diamond cubic Si, (Pt_Si + O_i) complex, charge -1, spin 1/2, about Cs symmetry, nucleus: Pt with 4 Si at 2.29 to 2.34 Å, part of the defect and with the most spin / DD-PBE0 on HSE06 geometries (remark: transition-metal guests' couplings missed their lab check; sensitive to the k-mesh; much of the isotropic part may be the PAW potential's error; rough, as it's sensitive to the k-mesh; the orbital term is left out, and may be large) / isotropic ¹⁹⁵Pt hyperfine coupling a: -317 MHz
β-Si3N4 (P63/m), Pt on Si's site, charge +1, spin 1/2, about Cs symmetry, nucleus: Pt with 4 N at 1.84 to 2.00 Å, part of the defect and with the most spin / PBEsol on HSE06 geometries (remark: transition-metal guests' couplings missed their lab check; much of the isotropic part may be the PAW potential's error; the orbital term is left out, and may be large) / isotropic ¹⁹⁵Pt hyperfine coupling a: -473 MHz